formula, symmetry, case, theory, remark, result
aqueous Al–As oxidation reaction between H2O2 and the AlCl2(H2O)–AsH2 molecular cluster model of AlAs, -, "3 further explicit waters, etchant at 1 mol/L, multistep oxidation", PBE0-D3(BJ)/SMD//B3LYP-D4, this method missed its lab check; includes the metal's uptake of water; the metal may hold too few waters, "Gibbs energy ΔG at 25 °C of the third intermediate referenced to the separated reactants (uncleaved bond, new ligand other than water at the metal centre) -32.4 kJ/mol; Gibbs energy of the fourth transition state relative to the separated reactants (As-O forms, Al-As breaks and O-O breaks, 25 °C) 28.0 kJ/mol; Gibbs free energy of the product complex relative to the separated reactants at 25 °C -391.0 kJ/mol"
an isolated pair of neutral Lu and Hg atoms, -, lowest electronic state found, scalar-relativistic r2SCAN, -, energy of the highest occupied orbital at an internuclear distance of 1 Å -4.02 eV; energy of the highest occupied orbital at an internuclear distance of 1.1 Å -4.15 eV; energy of the highest occupied orbital at an internuclear distance of 1.2 Å -4.29 eV; energy of the highest occupied orbital at an internuclear distance of 1.3 Å -4.42 eV; energy of the highest occupied orbital at an internuclear distance of 1.4 Å -4.50 eV; energy of the highest occupied orbital at an internuclear distance of 1.5 Å -4.26 eV
wurtzite ZnO, P6_3mc, "Cu_Zn–Sn_Zn, charge +2, spin 1/2, about C1 symmetry, nucleus: Cu with 4 O at 1.89 to 2.30 Å, part of the defect and with the most spin", DD-PBE0 on HSE06 geometries, -, Voronoi atomic spin population ρ 0.764 electrons
cubic CdTe, -, "O_i, in the lowest form on its migration path", GGA-PBEsol, a rival form or path lies close; not checked against measurements, "minimum principal component of the elastic dipole tensor for q = 0 (positive = expansive) 2.3 eV; second-largest principal component of the elastic dipole tensor for charge state 0 (positive if the defect expands the lattice) 2.4 eV; elastic dipole tensor, max. principal value (q = 0, > 0 for expansion) 6.1 eV"
a single In adatom at a close-packed step of Mo(110), -, -, RPBE, the same calculation in r2SCAN+rVV10 missed its lab check on barriers, "energy barrier for adatom hops across the upper terrace 0.188 eV; activation energy for adatom hopping along the foot of the step 0.228 eV; hopping barrier for interlayer transport down the step, measured from the upper-edge site 0.456 eV; Ehrlich–Schwoebel barrier for hopping (step-descent saddle energy minus terrace saddle energy) 0.355 eV; Eex for descent of the step (from the upper edge) 1.138 eV; Ehrlich-Schwoebel (ES) barrier, exchange mechanism, as descent saddle minus terrace saddle 1.037 eV"
"P-doped silica glass (PSG, atomic P/Si = 1/8, Si32P4O74 supercell)", -, "reaction P-O + HBr → P-Br + H-O of one molecule with one P-O bond, at one 1.58 Å bond picked for a low transition state and for a low product, with the attacked P bonded to 4 O, and the leaving O to 1 P and 1 Si at an angle of 143° to the bond", r2SCAN+rVV10, this method missed its lab check on reaction energies; the glass is a bond-switching model, energy of the product minus that of the free molecule plus the empty glass -0.13 eV
interstitial O near the SiO2/GaN interfaces on both polar faces, -, "0.2 Å into the GaN from interface 1, the Ga face, (0001), of GaN against SiO2, bonded to 2 Ga + 1 N at charge +2, bonded to 3 Ga at charge -2", HSE, one site in one model; this method missed its lab check; includes rebonding, vertical charge transition level above the GaN VBM (charge +1 → 0) 1.93 eV; reorganisation energy released in charge state 0 after vertical charge transition from +1 1.42 eV; ΔQ (+1/0) 5.9 amu^½ Å
reactant complex of the gas-phase ligand exchange InCl3 + Si(CH3)3(N(CH3)2) → In(N(CH3)2)Cl2 + SiCl(CH3)3, -, singlet, r2SCAN-D4//ωB97X-D3(BJ), not checked against measurements, relative enthalpy at 298 K (vs. separated reactants) -136.2 kJ/mol
orthorhombic (Pca2_1) ZrO2(001) ferroelectric capacitor with W-terminated WN(0001) electrodes at zero bias, -, "8 cation planes thick, NiAs-type WN strained to fit the film, abrupt single-domain model, polarization counted from cubic fluorite", PBEsol with a finer k-mesh on r2SCAN+rVV10 geometries, the same calculation in r2SCAN+rVV10 missed its lab check; the electrode is strained by up to 6.8%; includes any change in the interface's bonding, ferroelectric modulation of the electron barrier height (polarisation away from minus towards the electrode) -0.19 eV
anatase TiO2 supercell of 16 formula units with 1 Gd and 1 Ta substituting for Ti, -, "lowest arrangement found, stress-free, space group P1", r2SCAN+rVV10, not checked against measurements; 4f levels left out, relative contribution of O orbitals to the VB edge 0.96; Ti character of the CBM 0.95
"ZnEt2 adsorbed on AlN(0001), with three F for every four top Al atoms", -, "coverage 1.00 per nm², intact", r2SCAN+rVV10, "the slab has an unscreened polarization field; at best metastable, as a reacted form is lower in r2SCAN+rVV10; a bond of the surface opens", "shortest adsorbate–surface Zn–Al distance 2.65 Å; shortest adsorbate–surface C–Al distance 2.19 Å; shortest adsorbate–surface Zn–F distance 2.08 Å; maximum adsorption-induced Zn–C bond length change 0.052 Å; largest C-C bond length change, adsorbed minus free molecule 0.032 Å; maximum adsorption-induced C–H bond length change 0.013 Å"
SiO2-on-silicon system with (110) substrate orientation, -, Si atom (bonded to 3 Si at 2.36 to 2.51 Å; 2.1 Å from the defect's centre; 8.9 Å into the Si from the interface) at a Si vacancy (charge 0; 8.6 Å into the Si from the interface) in a stack, HSE06 ΔSCF, atoms' shifts narrowly missed their lab check; one small model of the interface; the frozen core made Si's shifts 12% too large in test molecules, Si 2p binding energy shift with respect to the same atom without the defect 0.11 eV